Crystal	Space group	System	Functional	Remark	Activation energy of diffusion at a fixed vacancy concentration [eV]
VN	P6̄m2, #187	vacancy-assisted manganese migration, on the V sublattice, in a pair with one V vacancy	PBEsol on r²SCAN geometries	the same calculation in r2SCAN missed its lab check	2.54
TiSi	Pnma, #62	vacancy-assisted osmium migration, Ti-site substitution plus Ti vacancy, b < c < a cell convention	PBEsol on r²SCAN geometries	the same calculation in r2SCAN missed its lab check	2.80
TiB₂	P6/mmm, #191	vacancy-assisted beryllium migration, substitutional on the Ti site, paired with V_Ti	optB86b-vdW on r²SCAN geometries	the same calculation in r2SCAN missed its lab check; may not be converged with the cell's size	4.73
NbSi₂	P6₂22, #180	vacancy-assisted nickel migration, substitutional on the Nb site, paired with V_Nb	RPBE on r²SCAN geometries	the same calculation in r2SCAN missed its lab check; an upper bound	4.19
MoC	P6̄m2, #187	vacancy-assisted tin migration, substitutional on the C site, paired with V_C	optB86b-vdW on r²SCAN geometries	the same calculation in r2SCAN missed its lab check; an upper bound	2.45
TiSi2	Fddd	Y migration by the vacancy mechanism, on Ti's site, paired with a vacancy of Ti, axes a < b < c	RPBE on r²SCAN geometries	the same calculation in r2SCAN missed its lab check; an upper bound	3.33
Mo₃Al	Pm3̄n, #223	vacancy-assisted lanthanum migration, substitutional on the Mo site, paired with V_Mo	optB86b-vdW on r²SCAN geometries	the same calculation in r2SCAN missed its lab check	2.22
NiSi2	Fm-3m	Ga migration by the vacancy mechanism, on Si's site, paired with a vacancy of Si	optB86b-vdW on r²SCAN geometries	the same calculation in r2SCAN missed its lab check; an upper bound	1.25